Calculated properties

orthorhombic ordered ScZn0.75Cd0.25Sn in Imm2, #44 was studied in DFT (PBEsol) (remark: doubtful: the cell and its end members may not have kept one structure), where its ΔH_mix relative to ScZnSn (P63/mmc) and ScCdSn (P63/mmc) equals 8.231 meV per atom. YPtP in P-6m2 was studied in HSE06 hybrid DFT, where its electronic density of states near the Fermi level (within about 0.2 eV) equals 0.316 states/eV per atom and its avg. Fermi velocity vF equals 6.180 10⁵ m/s.